Simulation summary

At the rev-vdW-DF2 level, Ru(CH₂C(CH)CH₂)(CO)₃/RuAl(110) (Al/Ru-terminated) (remark: a ligand is bound by another atom than usual) shows a longest C-C bond length within the adsorbate of 1.47 Å, a longest Ru-O bond length within the adsorbate of 2.28 Å and a longest C-O bond length within the adsorbate of 1.24 Å. At the rev-vdW-DF2 level, Ni(EtCp)2 adsorbed on Al/Ni-terminated NiAl(110) precovered with 11.0 H per nm² (lateral cell area: 1.64 nm²) shows a longest C-C bond length within the adsorbate of 1.53 Å and a longest Ni-C bond length within the adsorbate of 2.17 Å. At the rev-vdW-DF2 level, Hf(CpH)(NH2)Cp adsorbed on Hf/N-terminated HfN(100) shows a longest C-C bond length within the adsorbate of 1.55 Å and a Hf-N bond length within the adsorbate of 2.23 Å.